With PBEsol ΔSCF on r²SCAN+rVV10 geometries, we obtain for a surface Ti atom (bonded to 3 O, and to O and C of the adsorbate; 0.7 Å above the adsorbate-free surface's top heavy atom) beside intact adsorbed hexafluoroacetylacetone (enol) on (111) surface of TiN with a full oxygen overlayer where the next nitrogen layer would lie and hydrogen on every third oxygen atom (θ = 1.08 nm⁻²) (remark: its lab check passed, but had no case like this; an idealized termination; a bond of the surface opens) a Ti 2p3/2 CLS relative to the substrate component of 0.66 eV.

Calculations on a surface Ti atom (bonded to 5 O, and to O of the adsorbate; 1.5 Å below the adsorbate-free surface's top heavy atom) beside the adsorbed product of the step O-Ti(OiPr)3* + H2O → O-Ti(OH)(OiPr)2* + iPrOH (earlier: Ti(OiPr)4 binds at O-H and loses OiPr as iPrOH) on hydroxylated anatase TiO2(001) slab with 4.7 terminally bound OH per nm² of surface (θ = 0.78 nm⁻²) with r²SCAN ΔSCF on r²SCAN+rVV10 geometries (remark: its lab check passed, but had no case like this; the real surface's full reconstruction is left out; the product may have lower forms; less sure for a transition metal in a compound) yield a Ti 2p3/2 CLS relative to the substrate component of -0.21 eV, a ΔBE_initial(Ti 2p3/2) vs. substrate peak of -0.28 eV and a final-state term of ΔEB(Ti 2p3/2) relative to the substrate peak of 0.07 eV.

With PBEsol ΔSCF on r²SCAN+rVV10 geometries, we obtain for a surface Ti atom (bonded to 2 H and 8 Si; level with the adsorbate-free surface's top heavy atom) beside intact adsorbed H2 on bare, unpassivated (001) surface of the C54 polymorph of TiSi2 (θ = 0.64 nm⁻²) (remark: its lab check passed, but had no case like this; the thin slab distorts; the surface is metastable, as it has a lower form) a Ti 2p3/2 CLS relative to the substrate component of 0.35 eV.